DFT results

PBE gives a v_Si× center (site 1 of 3) in Sn₂Ge₃Si₃ (space group P1, no. 1) (supercell size: 32 atoms, reference: pure elements) a formation energy of 1.50 eV.
PBEsol gives a v_Ga× center in Ti₂GaC MAX phase (space group P6₃/mmc, no. 194) (supercell size: 32 atoms, reference: pure elements) a formation energy of 2.87 eV.